Simulation summary

| crystal | space group | case | theory | closest Br-C contact [Å] | closest Br-W contact [Å] | off-centre distance of bromine from the closest ideal carbon site (vacated) [Å] | Br hop length [Å] |
|---|---|---|---|---|---|---|---|
| WC | P-6m2, no. 187 | bromine diffusing interstitially, minimum-energy state with Br replacing and expelling an C atom, at the highest saddle for diffusion within the (001) plane, 3 C and 6 W around Br, displaced host C | r²SCAN | 2.17 | 2.35 | 1.56 | 2.91 |